First-principles data

At the LDA level, Ga0.75Sc0.25N in the flat-layer P6_3/mmc-type hexagonal structure (planarity imposed), 16.7% of cation sites occupied by Al (stress-free, one quasi-random Ga28Sc12Al8N48 cell) shows a unit-cell dimension a of 3.387 angstrom and a c-axis lattice constant of 4.444 angstrom.
At the r2SCAN+rVV10 level, wurtzite ZnO alloyed with Be at 25% of the cation sites ((0001) film at +2% biaxial strain, one quasi-random Zn36Be12O48 cell) (remark: not checked against measurements) shows a unit-cell dimension a of 3.150 angstrom and a c-axis lattice constant of 4.882 angstrom.
At the r2SCAN+rVV10 level, AlN in the flat-layer P6_3/mmc-type hexagonal structure (planarity imposed), 41.7% of cation sites occupied by Sc (clamped to the wurtzite phase's (0001) plane at +1% biaxial strain, one quasi-random Al28Sc20N48 cell) (remark: not checked against measurements) shows a unit-cell dimension a of 3.341 angstrom and a c-axis lattice constant of 4.444 angstrom.
At the r2SCAN+rVV10 level, wurtzite AlN alloyed with Y at 25% of the cation sites (stress-free, one quasi-random Al36Y12N48 cell) (remark: not checked against measurements) shows a unit-cell dimension a of 3.283 angstrom and a c-axis lattice constant of 5.119 angstrom.
At the PBEsol level, vacancy-compensated Gd-doped Pca2₁ Hf0.5Zr0.5O2, Gd on 12.5% of cation sites and vacancies on 3.12% of O sites ((111) film at 0% biaxial strain, one quasi-random Hf14Zr14Gd4O62 cell) (remark: not checked against measurements) shows a unit-cell dimension a of 5.251 angstrom, a b of 5.088 angstrom and a c-axis lattice constant of 5.136 angstrom.
At the LDA level, wurtzite GaN with Y on 8.33% of the cation sites ((0001) film at -1% biaxial strain, one quasi-random Ga44Y4N48 cell) (remark: not checked against measurements) shows a unit-cell dimension a of 3.174 angstrom and a c-axis lattice constant of 5.208 angstrom.